Q: What does HSE06 on r2SCAN geometries give for an H atom (neighbours Zn at 1.57 Å (which has 2 O), In at 2.09 Å (4 O); nearest O at 2.77 and 2.82 Å) at an O vacancy with one H 3.7 Å away (charge -1; as H on metal; the missing O was bonded to 1 In and 2 Zn; the metals nearest to the vacant site are In at 1.7 Å, Zn at 1.8 Å, Zn at 1.9 Å, Zn at 2.5 Å and Zn at 3.2 Å) in underdense amorphous InGaZnO$_{4}$ of density 5.24 g/cm³ (remark: such values missed their lab check, which had only other elements; a learned potential made the glass; metals trap two of the electrons, and in HSE06 such forms are almost never as stable as charge +1)?
A: The ²H quadrupolar coupling constant (C_Q) is 0.066 MHz and the EFG tensor asymmetry is 0.26.

Task: estimate the PBEsol ΔSCF on r2SCAN+rVV10 geometries result for a surface Pt atom (bonded to 9 Pt, and to Hf of the adsorbate; 0.1 Å above the adsorbate-free surface's top heavy atom) beside intact adsorbed HfCl4 on clean Pt(111) surface (coverage 0.94 per nm²) (remark: its lab check passed, but had no case like this).
Answer: Pt 4f7/2 core-level binding energy relative to E$_{F}$ (calibrated against one experimental peak) 71.34 eV and Pt 4f7/2 CLS relative to the substrate component 0.27 eV

Q: What does DFT-r2SCAN give for Mg on Zr's site next to a vacancy of O in monoclinic ZrO2 in P21/c (charge -2, on the O site with 4 Zr at 2.15 to 2.27 Å) (remark: the vacancy's electrons may be shared out unevenly)?
A: The Bader charge on a single O atom at 3.5 Å from the defect centre is -1.38 e and the Bader charge on a single O atom at 4.3 Å from the defect centre is -1.31 e.

Q: What does ωB97M-V//ωB97X-D3(BJ) give for the product complex of the gas-phase protolysis Ir(CH2CHCHCH2)Cp + HI → Ir(CH2CHCHCH2)I + CpH (singlet) (remark: not checked against measurements)?
A: The relative enthalpy ΔH at 298 K (isolated reactants taken as zero) is -59.5 kJ/mol.

Q: What does DFT-r2SCAN give for NbAl3 in I4/mmm (D022 structure, under a constant hydrostatic pressure of 8 GPa, in tension along [001], other stresses relaxed, stress and strain counted from the hydrostatic state)?
A: The tensile stress (true) at 1% extension is 3.16 GPa, the tensile stress (true) at 2.5% extension is 7.72 GPa, the tensile stress (true) at 5% extension is 14.7 GPa, the tensile stress (true) at 7.5% extension is 21.0 GPa, the tensile stress (true) at 10% extension is 26.3 GPa and the tensile stress (true) at 12.5% extension is 30.8 GPa.

Task: estimate the DFT-r2SCAN result for an O atom (bonded to 3 In and 1 Zn; 3.34 Å from the defect) at an O vacancy holding one H (charge -1; as H on metal; the missing O was bonded to 4 In; nearest metals In at 1.9 Å, In at 2.1 Å, In at 2.4 Å, In at 2.9 Å and Ga at 3.5 Å) in amorphous oxide with a metal composition of In:Ga:Zn = 3:2:1 (remark: such values missed their lab check; a learned potential made the glass; it may ionize in a larger cell; metals trap two of the electrons, and in HSE06 such forms are almost never as stable as charge +1).
Answer: C_Q(¹⁷O) 1.05 MHz and EFG tensor asymmetry 0.54

Q: What does r2SCAN+rVV10 give for charge-compensated Gd-doped tetragonal HfO$_{2}$ (P42/nmc) with Gd on 6.25% of cation sites and vacancies on 1.56% of O sites (clamped to the polar phase's (001) plane at +2% biaxial strain, in its own lowest orientation, one quasi-random Hf30Gd2O63 cell) (remark: this method missed its lab check; the tetragonal cell is distorted, and is tetragonal only on average)?
A: The total energy relative to the ferroelectric orthorhombic (Pca2_1) film is 18.1 meV per formula unit.

Task: estimate the LAK on r2SCAN geometries result for an O atom (bonded to 2 In and 1 Zn; 1.80 Å from the defect) at an O vacancy with one H 4.2 Å away (charge +1; as H on metal; the missing O was bonded to 3 In and 1 Zn; the metals nearest to the vacant site are In at 2.0 Å, In at 2.3 Å, In at 2.5 Å, Zn at 2.6 Å and Zn at 2.6 Å) in amorphous indium zinc oxide with an atomic In:Zn ratio of 1:1 (remark: such values missed their lab check; a learned potential made the glass).
Answer: C_Q(¹⁷O) 3.87 MHz